Calculated properties

Sc4PtCu3 intermetallic (P4/mmm, tetragonal) was studied in r²SCAN, where its Fermi-level density of states g(E_F) in the presence of SOC equals 0.64 per eV per atom and its cohesive energy including spin-orbit coupling equals 4.66 eV atom⁻¹. Within r2SCAN+rVV10, BaIn3Bi2 intermetallic (C2/m, monoclinic) is found to have a Fermi-level density of states g(E_F) in the presence of SOC of 0.51 per eV per atom. Within r²SCAN, UCr2Al20 (Fd-3m) is found to have a Fermi-level density of states g(E_F) in the presence of SOC of 0.45 per eV per atom. Within r²SCAN, CeTh2PuS4 (cerium thorium plutonium sulfide) (P2/m, monoclinic) is found to have a Fermi-level density of states g(E_F) in the presence of SOC of 0.85 per eV per atom. Sr2BeReN4 (strontium beryllium rhenium nitride) (P21/m, monoclinic) was studied in r²SCAN, where its Fermi-level density of states g(E_F) in the presence of SOC equals 0.24 per eV per atom. Within r²SCAN, V5WRu4 intermetallic (P4/mmm, tetragonal) is found to have a Fermi-level density of states g(E_F) in the presence of SOC of 0.87 per eV per atom and a cohesive energy including spin-orbit coupling of 5.80 eV atom⁻¹. SrAu5Al2 (Immm) was studied in r²SCAN, where its Fermi-level density of states g(E_F) in the presence of SOC equals 0.35 per eV per atom. K3MnPu2Se6 (potassium manganese plutonium selenide) (C2/m, monoclinic) was studied in r2SCAN+rVV10, where its Fermi-level density of states g(E_F) in the presence of SOC equals 0.42 per eV per atom. MnGaSn2S5 (Cmc21) was studied in r2SCAN+rVV10, where its Fermi-level density of states g(E_F) in the presence of SOC equals 0.06 per eV per atom. CaPt2AlSi (I-4m2) was studied in r²SCAN, where its Fermi-level density of states g(E_F) in the presence of SOC equals 0.43 per eV per atom and its cohesive energy including spin-orbit coupling equals 5.13 eV atom⁻¹. Sr4IrPd intermetallic (C2/c, monoclinic) was studied in r²SCAN, where its Fermi-level density of states g(E_F) in the presence of SOC equals 0.50 per eV per atom. Within r²SCAN, Ce3Ir2Cu2Si4 (Immm) is found to have a Fermi-level density of states g(E_F) in the presence of SOC of 0.75 per eV per atom. K2SnBi intermetallic (Pbcm, orthorhombic) was studied in r2SCAN+rVV10, where its Fermi-level density of states g(E_F) in the presence of SOC equals 0.16 per eV per atom. Y2TiPt3Ge4 (yttrium titanium platinum germanide) (P-4m2, tetragonal) was studied in r²SCAN, where its Fermi-level density of states g(E_F) in the presence of SOC equals 0.38 per eV per atom. ThCu5In intermetallic (Pnma, orthorhombic) was studied in r²SCAN, where its Fermi-level density of states g(E_F) in the presence of SOC equals 0.36 per eV per atom. MgHfPt intermetallic (P4/nmm, tetragonal) was studied in r²SCAN, where its Fermi-level density of states g(E_F) in the presence of SOC equals 0.56 per eV per atom and its cohesive energy including spin-orbit coupling equals 5.08 eV atom⁻¹. ordered AuSb0.5As0.5 (R-3m, rhombohedral) was studied in r²SCAN, where its Fermi-level density of states g(E_F) in the presence of SOC equals 0.44 per eV per atom. Mg2Rh3Sn intermetallic (Cmmm, orthorhombic) was studied in r²SCAN, where its Fermi-level density of states g(E_F) in the presence of SOC equals 0.26 per eV per atom. YTi2Ir2 (I4/mmm) was studied in r²SCAN, where its Fermi-level density of states g(E_F) in the presence of SOC equals 0.94 per eV per atom and its cohesive energy including spin-orbit coupling equals 6.14 eV atom⁻¹. Ni2RhIr2 intermetallic (P-3m1, trigonal) was studied in r²SCAN, where its Fermi-level density of states g(E_F) in the presence of SOC equals 1.11 per eV per atom and its cohesive energy including spin-orbit coupling equals 5.38 eV atom⁻¹. Within r²SCAN, YTa2Co9 intermetallic (R-3m, rhombohedral) is found to have a Fermi-level density of states g(E_F) in the presence of SOC of 1.13 per eV per atom and a cohesive energy including spin-orbit coupling of 5.13 eV atom⁻¹. Within r²SCAN, Ti2VSb (titanium vanadium antimonide) (Ama2, orthorhombic) is found to have a Fermi-level density of states g(E_F) in the presence of SOC of 1.02 per eV per atom. Within r²SCAN, NbAuIn2 intermetallic (P4/mmm, tetragonal) is found to have a Fermi-level density of states g(E_F) in the presence of SOC of 0.26 per eV per atom. Within r²SCAN, Pd6Ba2SbTe (C2/m, monoclinic) is found to have a Fermi-level density of states g(E_F) in the presence of SOC of 0.33 per eV per atom. CoIr2Se6 (cobalt iridium selenide) (Pnnm, orthorhombic) was studied in r²SCAN, where its Fermi-level density of states g(E_F) in the presence of SOC equals 0.50 per eV per atom. Zr2AuZn6 intermetallic (P-3m1, trigonal) was studied in r²SCAN, where its Fermi-level density of states g(E_F) in the presence of SOC equals 0.53 per eV per atom. Within r²SCAN, Hf2Al intermetallic (P63/mmc, hexagonal) is found to have a Fermi-level density of states g(E_F) in the presence of SOC of 0.78 per eV per atom and a cohesive energy including spin-orbit coupling of 5.52 eV atom⁻¹. MgMn4Sn6 (I-42m) was studied in r²SCAN, where its Fermi-level density of states g(E_F) in the presence of SOC equals 0.44 per eV per atom. WCoNi2 (I-4m2) was studied in r²SCAN, where its Fermi-level density of states g(E_F) in the presence of SOC equals 0.61 per eV per atom and its cohesive energy including spin-orbit coupling equals 5.32 eV atom⁻¹. Within r2SCAN+rVV10, Nb3Ir2Se10 (niobium iridium selenide) (P-1, triclinic) is found to have a Fermi-level density of states g(E_F) in the presence of SOC of 0.30 per eV per atom. Zr2Ir2Al intermetallic (Immm, orthorhombic) was studied in r²SCAN, where its Fermi-level density of states g(E_F) in the presence of SOC equals 0.69 per eV per atom and its cohesive energy including spin-orbit coupling equals 6.46 eV atom⁻¹. Within r²SCAN, Rb3AgPb2F9 (rubidium silver lead fluoride) (P-3m1, trigonal) is found to have a Fermi-level density of states g(E_F) in the presence of SOC of 0.17 per eV per atom.